First-principles data

r²SCAN predicts that an In atom (neighbours O at 2.09, 2.10, 2.11, 2.20 and 2.26 Å; nearest metal In at 3.24 Å; 5.76 Å from the defect) at an O vacancy holding one H (charge 0; as H on metal; the missing O was bonded to 2 Ga and 1 Zn; nearest metals Ga at 1.7 Å, Ga at 1.9 Å, Zn at 2.6 Å, Ga at 3.0 Å and Ga at 3.2 Å) in amorphous In-Ga-Zn-O (In:Ga:Zn = 1:2:1) (remark: not checked against measurements; a learned potential made the glass; it may ionize in a larger cell; this method's Ga and In couplings were 30 to 70% too small in two measured radicals; the isotropic part lacks core polarization; this form is never the stable one in HSE06) has a ¹¹⁵In Fermi contact hyperfine coupling of 209 MHz, a principal value of A(¹¹⁵In) with the smallest magnitude of 206 MHz, a ¹¹⁵In A-tensor principal value (middle by absolute value) of 207 MHz and a largest-magnitude principal value of the ¹¹⁵In hyperfine tensor of 215 MHz. r²SCAN predicts that an In atom (neighbours O at 2.05, 2.10, 2.12 and 2.16 Å; nearest metal In at 3.13 Å; 2.19 Å from the defect) at an O vacancy (charge +1; the missing O was bonded to 3 In; nearest metals In at 2.2 Å, In at 2.3 Å, In at 2.8 Å, Zn at 3.6 Å and In at 3.7 Å) in amorphous In-Ga-Zn oxide (In:Ga:Zn = 10:1:1) (remark: not checked against measurements; a learned potential made the glass; it may ionize in a larger cell; this method's Ga and In couplings were 30 to 70% too small in two measured radicals; the isotropic part lacks core polarization; this form is never the stable one in HSE06) has a ¹¹⁵In Fermi contact hyperfine coupling of 918 MHz, a principal value of A(¹¹⁵In) with the smallest magnitude of 890 MHz, a ¹¹⁵In A-tensor principal value (middle by absolute value) of 891 MHz and a largest-magnitude principal value of the ¹¹⁵In hyperfine tensor of 974 MHz. LAK on r2SCAN geometries predicts that the metal with the most spin at an O vacancy holding one H (charge 0; with one electron trapped on metals) in low-density non-crystalline InGaZnO4 (mass density 5.24 g/cm³) (remark: not checked against measurements; a learned potential made the glass; the isotropic part lacks core polarization; such forms are almost never the stable ones; some sites may ionize in a larger cell; some sites have a separate and much higher structure than the next lower charge's) has a mean ¹¹⁵In Fermi-contact coupling over 16 sites that are In of 5307 MHz, an isotropic ¹¹⁵In HFCC (minimum over 16 sites with In as that atom) of 2721 MHz, a Fermi-contact term of the ¹¹⁵In hyperfine interaction (highest value among 16 sites where that atom is In) of 7396 MHz, a spread (1σ) of the ¹¹⁵In Fermi contact coupling constant over 16 sites where that is In of 1555 MHz, a ¹¹⁵In A_iso, averaged over the 7 sites where it is bonded to 3 O of 6215 MHz and a ¹¹⁵In A_iso, averaged over the 9 sites where it is bonded to 4 O of 4602 MHz. r²SCAN gives an In atom (neighbours O at 2.07, 2.15, 2.19, 2.19, 2.20 and 2.48 Å; nearest metal Zn at 2.91 Å; 5.59 Å from the defect) at an O vacancy with one H 2.7 Å away (charge 0; as H on metal; the missing O was bonded to 2 In and 2 Zn; the metals nearest to the vacant site are In at 2.0 Å, Zn at 2.0 Å, In at 2.2 Å, Zn at 2.7 Å and Ga at 3.6 Å) in amorphous In-Ga-Zn-O (In:Ga:Zn = 5:1:6) (remark: not checked against measurements; a learned potential made the glass; this method's Ga and In couplings were 30 to 70% too small in two measured radicals; the isotropic part lacks core polarization; this form is never the stable one in HSE06) a ¹¹⁵In Fermi contact hyperfine coupling of 47.1 MHz, a principal value of A(¹¹⁵In) with the smallest magnitude of 43.9 MHz, a ¹¹⁵In A-tensor principal value (middle by absolute value) of 44.3 MHz and a largest-magnitude principal value of the ¹¹⁵In hyperfine tensor of 52.9 MHz. LAK on r2SCAN geometries predicts that an In atom (neighbours O at 2.03, 2.19, 2.24, 2.31 and 2.39 Å; nearest metal Ga at 3.26 Å; 1.79 Å from the defect) at an O vacancy with one H 4.0 Å away (charge 0; as H on metal; the missing O was bonded to 3 In and 1 Ga; the metals nearest to the vacant site are In at 1.8 Å, In at 1.9 Å, In at 2.5 Å, In at 3.3 Å and In at 3.4 Å) in amorphous In-Ga-Zn oxide (In:Ga:Zn = 4:1:1) (remark: not checked against measurements; a learned potential made the glass; it may ionize in a larger cell; the isotropic part lacks core polarization; this form is never the stable one in HSE06) has a ¹¹⁵In Fermi contact hyperfine coupling of 1517 MHz, a principal value of A(¹¹⁵In) with the smallest magnitude of 1465 MHz, a ¹¹⁵In A-tensor principal value (middle by absolute value) of 1470 MHz and a largest-magnitude principal value of the ¹¹⁵In hyperfine tensor of 1616 MHz. LAK on r2SCAN geometries predicts that an In atom (neighbours O at 2.12, 2.13, 2.14, 2.17 and 2.17 Å; nearest metal Zn at 2.97 Å; 5.96 Å from the defect) at an O vacancy holding one H (charge 0; as H on metal; the missing O was bonded to 1 In and 3 Zn; nearest metals Zn at 1.8 Å, Zn at 2.3 Å, Zn at 2.3 Å, In at 3.1 Å and Zn at 3.6 Å) in amorphous In-Ga-Zn-O (In:Ga:Zn = 2:1:2) (remark: not checked against measurements; a learned potential made the glass; the isotropic part lacks core polarization; this form is never the stable one in HSE06) has a ¹¹⁵In Fermi contact hyperfine coupling of 56.6 MHz, a principal value of A(¹¹⁵In) with the smallest magnitude of 53.3 MHz, a ¹¹⁵In A-tensor principal value (middle by absolute value) of 54.0 MHz and a largest-magnitude principal value of the ¹¹⁵In hyperfine tensor of 62.5 MHz. HSE06 on r2SCAN geometries predicts that an In atom (neighbours O at 2.13, 2.16, 2.20, 2.21, 2.21 and 2.25 Å; nearest metal Zn at 3.03 Å; 6.15 Å from the defect) at an O vacancy holding one H (charge 0; as H on metal; the missing O was bonded to 1 In and 2 Ga; nearest metals Ga at 1.7 Å, Ga at 2.1 Å, In at 3.0 Å, Ga at 3.2 Å and Ga at 3.3 Å) in amorphous In-Ga-Zn-O (In:Ga:Zn = 1:4:1) (remark: not checked against measurements; a learned potential made the glass; it may ionize in a larger cell; this method's Ga and In couplings were 30 to 70% too small in two measured radicals; the isotropic part lacks core polarization; this form is never the stable one in HSE06) has a ¹¹⁵In Fermi contact hyperfine coupling of 97.0 MHz, a principal value of A(¹¹⁵In) with the smallest magnitude of 96.0 MHz, a ¹¹⁵In A-tensor principal value (middle by absolute value) of 96.0 MHz and a largest-magnitude principal value of the ¹¹⁵In hyperfine tensor of 99.0 MHz. r²SCAN predicts that an In atom (neighbours O at 2.12, 2.17, 2.19 and 2.52 Å; nearest metal Zn at 3.09 Å; 2.81 Å from the defect) with the most spin in its sphere at an O vacancy holding one H (charge 0; as H on metal; the missing O was bonded to 1 In, 1 Ga and 2 Zn; nearest metals Ga at 1.9 Å, Zn at 2.0 Å, Zn at 2.3 Å, In at 2.8 Å and Ga at 3.6 Å) in amorphous In-Ga-Zn-O (In:Ga:Zn = 1:3:6) (remark: not checked against measurements; a learned potential made the glass; it may ionize in a larger cell; this method's Ga and In couplings were 30 to 70% too small in two measured radicals; the isotropic part lacks core polarization; this form is never the stable one in HSE06) has a ¹¹⁵In Fermi contact hyperfine coupling of 5857 MHz, a principal value of A(¹¹⁵In) with the smallest magnitude of 5794 MHz, a ¹¹⁵In A-tensor principal value (middle by absolute value) of 5797 MHz and a largest-magnitude principal value of the ¹¹⁵In hyperfine tensor of 5979 MHz.